{"formula": "α-cristobalite SiO2(101) slab bearing 4.9 single silanols (≡Si-OH) per square nanometer of surface", "case": "band of the rock of CH3 bonded to Mo (mixed with the Mo-C stretch of CH3 bonded to Mo; the lower in wavenumber of 2 such; one mode per cell) at the reacting site after the step O-MoCl4* + AlMe3 → O-MoMeCl3* + AlMe2Cl (earlier: MoCl5 binds at O-H and loses Cl as HCl), in-plane cell area of 1.6 nm²", "xc": "rev-vdW-DF2", "remark": "not checked against measurements; the product may have lower forms", "absolute IR intensity A per cell (E-field perpendicular to the surface) [km/mol]": 4.0}
{"formula": "Si(001)-2×1 surface without adsorbates", "case": "band of the wag of SiH2 bonded to two Si (mixed with the twist of SiH2 bonded to two Si; one mode per cell) at the reacting site after the step Si2H6(g) → Si2H5* + H* (at the two atoms of one dimer (bare Si and bare Si)), in-plane cell area of 2.4 nm²", "xc": "r²SCAN+rVV10", "remark": "not checked against measurements; the product may have lower forms", "absolute IR intensity A per cell (E-field perpendicular to the surface) [km/mol]": 1.3}